Calculated properties

| crystal | space group | functional | result |
|---|---|---|---|
| Cs3K2OsO6 | C2/m | r2SCAN meta-GGA | absolute value of the spin moment μ_S at the Os site (SOC included) 0.40 μ_B; total spin mag. moment incl. SO coupling 0.93 μB per formula unit |
| Ba₃NpNb₂O₉ | P3̄m1, No. 164 | r2SCAN meta-GGA | absolute value of the spin moment μ_S at the Np site (SOC included) 2.41 μ_B; absolute value of the spin moment μ_S at the Nb site (SOC included) 0.07 μ_B |
| La₂IrS₅ | Pbam, No. 55 | r2SCAN meta-GGA | absolute value of the spin moment μ_S at the Ir site (SOC included) 0.12 μ_B; total spin mag. moment incl. SO coupling 0.26 μB per formula unit |
| AuRuF₆ | C2/m, No. 12 | r²SCAN+rVV10 | absolute value of the spin moment μ_S at the Ru site (SOC included) 1.51 μ_B |
| MnCu4Au | Pmmm | r2SCAN meta-GGA | absolute value of the spin moment μ_S at the Mn site (SOC included) 3.89 μ_B |
| Hf₃Mn₂Co | Pmmm, No. 47 | r2SCAN meta-GGA | absolute value of the spin moment μ_S at the Hf site (SOC included) 0.15 μ_B; absolute value of the spin moment μ_S at the Co site (SOC included) 1.34 μ_B; total spin mag. moment incl. SO coupling 2.13 μB per formula unit |
| SrPuO₄ | C2/m, No. 12 | r²SCAN+U | absolute value of the spin moment μ_S at the Pu site (SOC included) 1.91 μ_B; total spin mag. moment incl. SO coupling 1.94 μB per formula unit |
| SrFeOsO6 | P312 | r²SCAN+U | absolute value of the spin moment μ_S at the Fe site (SOC included) 3.93 μ_B; absolute value of the spin moment μ_S at the Os site (SOC included) 0.38 μ_B; total spin mag. moment incl. SO coupling 4.08 μB per formula unit |